Simulation summary

With r2SCAN meta-GGA, we obtain for the (130) surface of NaGd2CuS4 [Cmcm] a γ_surf of 0.52 J/m2. Calculations on the hexagonal elpasolite Cs2NaAlF6 (11-20) surface with r2SCAN meta-GGA yield a γ_surf of 0.39 J/m2. Calculations on the CuAl2-type Zr2Ni (111) surface (spin-unpolarized) with r2SCAN+rVV10 yield a γ_surf of 2.21 J/m2. With r2SCAN meta-GGA, we obtain for the Cu16HgZn7Ge8S32 (101) surface [P-42m, tetragonal] a γ_surf of 0.55 J/m2. With r2SCAN+rVV10, we obtain for the tetragonal calcium titanate (211) surface a γ_surf of 1.46 J/m2. Calculations on the (110) surface of Li2CuAl [F-43m] with r2SCAN meta-GGA yield a γ_surf of 1.01 J/m2. Calculations on the LuAlB4 (221) surface [Cmmm, orthorhombic] with r2SCAN+rVV10 yield a γ_surf of 2.22 J/m2. With r2SCAN meta-GGA, we obtain for the FeB-type lanthanum monosilicide (101) surface a γ_surf of 1.04 J/m2. Calculations on the (011) surface of CuGeAsS [I212121] with r2SCAN meta-GGA (remark: may be polar) yield a γ_surf of 0.51 J/m2. With r2SCAN meta-GGA, we obtain for the Nd2Fe4Rh13 (0001) surface [R3m, rhombohedral] a γ_surf of 1.96 J/m2. With r2SCAN meta-GGA, we obtain for the Sr3Pd4As4 (110) surface [Pmmm, orthorhombic] a γ_surf of 0.87 J/m2. Calculations on the MgTiAu2 (331) surface [Fm-3m, cubic] with r2SCAN meta-GGA yield a γ_surf of 1.31 J/m2. Calculations on the Sr8HfZr7O24 (021) surface [P-1, triclinic] with r2SCAN meta-GGA yield a γ_surf of 1.34 J/m2. With r2SCAN meta-GGA, we obtain for the praseodymium arsenate (213) surface [I41/a, tetragonal] a γ_surf of 1.15 J/m2. Calculations on the Hg8Zn3RuTe12 (11-1) surface [P1, triclinic] with r2SCAN+rVV10 yield a γ_surf of 0.37 J/m2. With r2SCAN meta-GGA, we obtain for the La2Ir3Ge5 (130) surface [Ibam, orthorhombic] a γ_surf of 1.24 J/m2. Calculations on the Sc5Rh2Al4 (010) surface [Pbam, orthorhombic] with r2SCAN meta-GGA yield a γ_surf of 1.61 J/m2. With r2SCAN meta-GGA, we obtain for the tetragonal scheelite bismuth vanadate (101) surface a γ_surf of 0.42 J/m2. With r2SCAN meta-GGA, we obtain for the GdCo3Ga2 (11-21) surface [P6/mmm, hexagonal] a γ_surf of 1.69 J/m2. Calculations on the NiPt8 (211) surface [I4/mmm, tetragonal] with r2SCAN meta-GGA yield a γ_surf of 1.94 J/m2. Calculations on the MnAlCl6 (100) surface [C2, monoclinic] with r2SCAN+rVV10 yield a γ_surf of 0.23 J/m2. With r2SCAN meta-GGA, we obtain for the Ca3Bi2O (110) surface [Pbam, orthorhombic] a γ_surf of 0.63 J/m2. Calculations on the (111) surface of Tm4Rh7Ge6 [Im-3m] with r2SCAN meta-GGA yield a γ_surf of 1.61 J/m2. With DFT (PBEsol), we obtain for the (010) surface of Sc3Te [Cmcm] a γ_surf of 1.08 J/m2. Calculations on the monoclinic cobalt monogermanide (31-1) surface (spin-unpolarized) with r2SCAN meta-GGA yield a γ_surf of 1.56 J/m2. Calculations on the Ca4MnO5 (201) surface [C2/m, monoclinic] with r2SCAN+U yield a γ_surf of 0.99 J/m2. With r2SCAN meta-GGA, we obtain for the Sc2GaGe (111) surface [Amm2, orthorhombic] a γ_surf of 1.21 J/m2. Calculations on the HgAsO3 (10-11) surface [P-31m, trigonal] with r2SCAN meta-GGA yield a γ_surf of 0.50 J/m2. With r2SCAN meta-GGA, we obtain for the Ca4Al15 (0001) surface [R-3m, rhombohedral] a γ_surf of 0.58 J/m2. With r2SCAN meta-GGA, we obtain for the (111) surface of Y16Rh15As [Fm-3m] a γ_surf of 1.39 J/m2. Calculations on the (110) surface of Sr23MgHf4O32 [Cmmm] with r2SCAN meta-GGA yield a γ_surf of 0.63 J/m2. With r2SCAN+rVV10, we obtain for the Ca3PdN (210) surface [Pm-3m, cubic] a γ_surf of 0.96 J/m2.